Pt6Ca2Si3 [No. 157], Sn_Si center, 1 out of 9; DFT (PBEsol); substitution energy E_sub: 1.21 eV
V5S4 [No. 87], Cl_S center, 1 out of 12; hybrid DFT (HSE06) (remark: doubtful: it includes the strain energy of another functional's geometry); substitution energy E_sub: 1.89 eV
Ga7P3As4 [No. 44], Sn_Ga center (site 4 of 7), 1 out of 14; DFT (LDA) (remark: doubtful: it includes the strain energy of another functional's geometry); substitution energy E_sub: 1.59 eV
In2Pt4LaCa [No. 187], Ag_Pt center (next to 3 Ca, 3 In, 1 La and 4 Pt), 1 out of 16; rev-vdW-DF2 (remark: doubtful: it includes the strain energy of another functional's geometry); substitution energy E_sub: 0.90 eV